AgAlSe3Zn [Cm, monoclinic], ordered Cm structure with 71% unlike-atom pairs by DSH => theoretical band gap 2.08 eV
As4Hf2Ni4Zr [I-42m, tetragonal], using the Hf2ZrNi4Sb4 cell parameters by PBEsol => theoretical band gap 0.59 eV
calcium dihydride [Fm-3m, cubic], -0.5% equibiaxial strain in (001) by HSE06 => theoretical band gap 1.07 eV
HfMoSe8Sn2 [C2/m, monoclinic], -2.25% equibiaxial strain in (010) by HSE06 => theoretical band gap 0.00 eV